First-principles data

alpha-Al2O3, complex of interstitial Cu and a Zn-on-Al substitution, charge +1, spin 1/2, about C1 symmetry, nucleus: O with 3 Al at 1.86 to 2.07 Å, 1 Cu at 1.95 Å and 1 Zn at 2.13 Å, 1.95 Å from the atom with the most spin by PBEsol on HSE06 geometries => isotropic ¹⁷O hyperfine coupling a -32.0 MHz, axial ¹⁷O hyperfine coupling b (A∥ = a + 2b) -19.2 MHz, net spin on the atom (in its Voronoi cell) 0.110 electrons
m-HfO2, Tc-on-Hf substitution, charge -2, spin 1/2, about C1 symmetry, nucleus: O with 3 Hf at 2.10 to 2.19 Å and 1 Tc at 2.33 Å, 2.33 Å from the atom with the most spin by r2SCAN on HSE06 geometries (remark: in a test radical the isotropic part was over 25% off the all-electron value) => isotropic ¹⁷O hyperfine coupling a -10.1 MHz, axial ¹⁷O hyperfine coupling b (A∥ = a + 2b) -2.04 MHz